Calculated properties

amorphous Ga-Zn oxide (Ga:Zn = 2:1), O atom (bonded to 1 Ga and 2 Zn at 1.80 to 1.95 Å), defect-free, quenched sample 8 / r²SCAN with semicore states (remark: such values missed their lab check; a learned potential made the glass) / ¹⁷O C_Q: 4.86 MHz
β-Si3N4(0001) with 6.0 NH2 and 6.0 NH per nm², band of the wag of NH2 bonded to Hf and Si (the lower in wavenumber of 2 such; one mode per cell) at the reacting site after the step N-HfCl2(NH2)* + NH3 → N-HfCl(NH2)2* + HCl (earlier: HfCl4 binds at N-H and loses Cl as HCl, then NH3 replaces the grafted group's Cl with NH2, releasing HCl), 1.5 nm² cell / rev-vdW-DF2 (remark: not checked against measurements; the product may have lower forms) / integrated IR absorption intensity per cell, polarised along the surface normal: 86 km/mol
Y_i in amorphous Ta50N32O18, relaxed from the largest voids, site-averaged / PBEsol on r²SCAN geometries (remark: not checked against measurements; a learned potential made the glass) / incorporation energy with respect to bulk Y: -2.52 eV
Si2N2O in Cmc21, #36, N on the O site, charge 0, Cs symmetry, atom: the defect's N, with 2 Si as neighbours / HSE06 at r²SCAN's lattice / Einstein frequency along the stiffest axis (all other atoms fixed): 1007 cm⁻¹
IrAl3 in P63/mmc, #194, isolated [0001] nanowire with a diameter of 0.98 nm, made, 38 atoms per unit cell, composition Al28Ir10 / r2SCAN (remark: partly reconstructed from the ideal cut; magnetic here, unlike the bulk, perhaps spuriously; another spin state competes) / max. site magnetic moment: 0.08 Bohr magnetons / minimum atomic magnetic moment m_min (negative when opposite to the largest moment): 0.00 Bohr magnetons / sum of local magnetic moments per 38-atom cell: 0.36 Bohr magnetons
first intermediate in the aqueous cleavage of the Si-N bond of Si(SiH3)2(NH2)-NHSiH3 (a cluster model of silicon-rich nitride) by OH⁻, 3 further explicit waters, etchant at 1 mol/L, associative path; at this point: adduct / B3LYP-D4/C-PCM / d(Si–N) for the bond to the leaving group: 1.779 angstrom / interatomic distance between Si and O in the new bond: 1.819 angstrom / ∠(new bond, bond to LG): 86 degrees
Al3Ti in I4/mmm, #139, Mn diffusing by the vacancy mechanism, from substitutional Mn on the Al sublattice plus an Al vacancy, the most stable pair having Mn on an Ti site / r2SCAN / Q_Bader(Mn), lowest-energy state: -0.28 e / magnetic moment of the manganese atom in the minimum-energy configuration: 3.25 Bohr magnetons / relaxation volume in the lowest-energy state: -3.3 Å3 / closest Mn-Al contact in the lowest-energy structure: 2.60 angstrom / closest Mn-Ti contact in the lowest-energy structure: 2.72 angstrom
P adatoms on the stepped Ru(10-15) surface, P at its most stable site, 1.0 atoms/nm² / rev-vdW-DF2 / maximal displacement magnitude among host atoms: 0.10 angstrom / host-lattice strain energy: 0.19 eV
insertion channel of the gas-phase SiF2 + MoBr4 reaction leading to Mo(SiBrF2)Br3 / ωB97X-D3(BJ) / partial charge on the product's molybdenum atom (Hirshfeld scheme): 0.41 e / partial charge on the product's silicon atom (Hirshfeld scheme): 0.29 e
ScAl3 in Pm-3m, #221, L12, (001)[100] shear, remaining stress components relaxed to zero / r2SCAN (remark: past the first instability in r2SCAN) / interatomic distance of the Al-Al neighbours stretched most by the load at 24.5% strain in shear: 3.403 angstrom / interatomic distance of the Al-Al neighbours stretched most by the load at 28% strain in shear: 3.493 angstrom / interatomic distance of the Al-Al neighbours stretched most by the load at 29.8% strain in shear: 3.543 angstrom
one He atom on free-standing monolayer h-BN with a four-atom hole (one N and its three neighbours) whose 6 rim atoms each carry one H, at the transition state for passing through / r²SCAN+rVV10 / widening of the pore, nearest-H in-plane shift away from the guest, averaged: 0.04 angstrom
bare Pd(111), C atom (in C6H5CoO; bonded to H, 2 C and Co; one of 5 alike) of the adsorbed product of the step CoCp(CO)2 → Co(C5H5)(CO)* + CO*, coverage 0.95 per nm² / r²SCAN+rVV10 (remark: may be in another magnetic state; the product may have lower forms) / bond length d(C-H): 1.08 angstrom / minimum bond distance r_min(C–C): 1.42 angstrom / maximum bond distance r_max(C–C): 1.43 angstrom / bond length d(C-Co): 2.12 angstrom / height above the topmost non-hydrogen atom of the adsorbate-free surface: 2.9 angstrom